At the WC level, VF3 (R-3c) shows a calculated band gap of 0.00 eV. According to PBE, Ca4Sc2Mn2O11 (P4/mmm) (remark: not the ground state; doubtful) has a hole mass (harmonic mean over directions) of 2.221 m_e. At the PBEsol level, Ga2AlN3 (#8) (+1.5% [100] uniaxial strain) shows a longest distance from Ga to its first shell of neighbours of 1.976 Å and a mean transverse strain of -0.373 %. At the PET-OMat-S (machine-learned potential) level, GaVC2 (R3m) shows a bulk modulus of 155 GPa. At the rigid-ion Morse (force field) level, alpha-quartz GeO2 (#152) shows a lowest optical phonon at the zone centre (negative if imaginary) of 103.3 cm⁻¹. At the MACE-MPA-0 (machine-learned potential) level, RhCo3 (#65) shows a formation energy of 0.06 eV/atom. According to r²SCAN, KH (#225) has a shear modulus (Hill average) of 11.24 GPa, a Young's modulus (Hill average) of 26.85 GPa, an elastic constant C11 of 32.44 GPa, an elastic constant C12 of 5.79 GPa and an elastic constant C44 of 10.02 GPa. According to r²SCAN, MoSi2-type AlAu2 (I4/mmm) (remark: without LO-TO splitting) has a highest zone-center phonon frequency of 194 cm-1.